HSE06 on r2SCAN geometries run on amorphous In-Ga-Zn oxide (In:Ga:Zn = 1:1:4), Zn atom (bonded to 4 O; 2.50 Å from the defect) at an O vacancy holding two H (charge +2; as one H on metal and a hydroxyl; the missing O was bonded to 1 In and 3 Zn; nearest metals Zn at 1.9 Å, Zn at 2.0 Å, Zn at 2.4 Å, In at 2.6 Å and Ga at 3.1 Å) (remark: such values missed their lab check; a learned potential made the glass) finished: quadrupole coupling C_Q of ⁶⁷Zn = -21.1 MHz
rev-vdW-DF2 run on Si(001)-2×1 with adsorbed H on all spectator sites, band of the symmetric C-H stretch of CH3 bonded to Ge (one mode per cell) at the reacting site after the step SiH3CH3(g) → SiH3* + CH3* (at neighbouring atoms of two dimers in one row (bare Ge and bare Ge)), 2.4 nm² cell (remark: the product may have lower forms) finished: mean length of the stretching bonds = 1.100 Å
r2SCAN+rVV10 run on antipolar orthorhombic (Pbca) Hf0.5Zr0.5O2 with Al on 6.25% of the cation sites and compensating vacancies on 1.56% of the O sites, clamped to the polar phase's (001) plane at 0% biaxial strain, in its own lowest orientation, one quasi-random Hf15Zr15Al2O63 cell (remark: not checked against measurements) finished: energy relative to the polar Pca21 film = 1.0 meV per formula unit
ωB97M-V//ωB97X-D3(BJ) run on the gas-phase dissociative ionization e⁻ + AlBr3(thf) → AlBr3 + THF⁺ + 2 e⁻, thf: tetrahydrofuran (remark: not checked against measurements) finished: thermochemical threshold energy at 0 K = 10.80 eV
PBE0-D3(BJ)//ωB97X-D3(BJ) run on CF3CH2CH3(g) dissociating to CF3(g) and C2H5(g), parent molecule: 1,1,1-trifluoropropane (remark: not checked against measurements) finished: bond dissociation energy at 0 K = 4.12 eV
r2SCAN+rVV10 run on free-standing Hf0.5Zr0.5O2 slab (parent phase: monoclinic P21/c, orientation: (100), cation layers: 7), Hf and Zr in alternate planes, bare (remark: not checked against measurements; the k-mesh can miss a band edge) finished: ionisation energy (face with the higher vacuum level) = 7.47 eV, ionisation energy (face with the lower vacuum level) = 7.24 eV, electron affinity (face with the higher vacuum level) = 3.51 eV, electron affinity (face with the lower vacuum level) = 3.28 eV, calculated band gap (counting any surface states) = 4.0 eV
DFT (PBEsol) run on N-terminated rock-salt TiN(111) / bcc Mo(110) junction, listed from the bottom up, matched at 9:10 surface cells, strained by up to 0.7%, close-packed rows parallel (remark: the same calculation in r2SCAN missed its lab check; an idealized interface) finished: work of adhesion (between the lower TiN and the upper Mo) = 5.59 J/m²
DFT (PBEsol) run on Hf0.5Zr0.5O2, tetragonal, S.G. P42/nmc, cation sites 12.5% Ga and 12.5% Nb, stress-free, one quasi-random Hf12Zr12Ga4Nb4O64 cell (remark: not checked against measurements; the tetragonal cell is distorted, and is tetragonal only on average) finished: mean optical permittivity = 5.43
PBE0-D3(BJ)//ωB97X-D3(BJ) run on gaseous Ni(dmap)⁺, triplet, cation of: (1-dimethylamino-2-propoxo)nickel (remark: the singlet is spin-contaminated, so the true gap may differ much) finished: electronic energy of the singlet relative to the triplet = 0.30 eV
B3LYP-D4/C-PCM run on the second intermediate in the aqueous cleavage of the Si-H bond of Si(SiH3)(PH2)(OH)-H (a cluster model of silicon with phosphorus) by OH⁻, 3 further explicit waters, etchant at 1 mol/L, associative path; at this point: with the bond broken and a new group on the center finished: Si-H distance (bond to the leaving group) = 3.457 Å
DD-r2SCAN run on sapphire (Al2O3), S dopant on an O site, net spin 1 μB at charge +1 and 0 μB at charge 0 (remark: one charge is never the lowest (negative U); such values missed their lab check) finished: emission width at 0 K (electron capture at charge +1) = 0.76 eV, emission width at 0 K (hole capture at charge 0) = 0.72 eV
DD-PBE0 on HSE06 geometries run on α-quartz SiO2 [P3_221], oxygen divacancy, charge -1, spin 1/2, about C2 symmetry, nucleus: Si with 3 O at 1.66 to 1.68 Å and 1 Si at 2.53 Å, 2.53 Å from the atom with the most spin, mean of 2 alike finished: net spin on the atom (in its Voronoi cell) = 0.207 electrons